Calculations on a (001)-oriented surface of orthorhombic LaAuIn (space group Pnma) (12.3 Å thin film) with PBEsol yield a density of states N(E) averaged over approximately EF ± 0.2 eV of 0.756 states/eV per atom. With vdW-DF-cx, we obtain for orthorhombic Pd4Au (space group Immm) a density of states N(E) averaged over approximately EF ± 0.2 eV of 1.859 states/eV per atom.